{"formula": "Zn2ZrMg", "sg": "Fm-3m, cubic", "case": "(110) facet, film thickness 20.7 Å", "xc": "LDA", "remark": "doubtful: it includes the strain energy of another functional's geometry", "surface energy [J/m2]": 1.45}
{"formula": "ZnGa3Al12", "sg": "P4/mmm", "case": "neutral Al-on-Ga antisite (site 1 of 2), 32-atom cell", "xc": "optPBE-vdW", "density of states within about 0.4 eV of the Fermi level [states/eV per atom]": 0.410}
{"formula": "Zr3NO", "sg": "R-3, rhombohedral", "case": "neutral V_Zr center, 30-atom cell, chemical potentials of the pure elements", "xc": "LDA", "remark": "doubtful: it includes the strain energy of another functional's geometry", "defect formation energy [eV]": 3.72}
{"formula": "Ni2Hf2Si3", "sg": "P2_1/m, monoclinic", "case": "As_Si center (3-fold site), substitution level 1/12", "xc": "rVV10", "remark": "doubtful: it includes the strain energy of another functional's geometry", "substitution energy [eV]": 1.00}